Compound; Space group; Case; Theory; Mean density of states in a window of roughly ±0.4 eV centred on E_F [states/eV per atom]
hexagonal MoNbS2Se2; P-6m2; neutral S-on-Se antisite, calculated in a cell of 24 atoms; rev-vdW-DF2; 0.475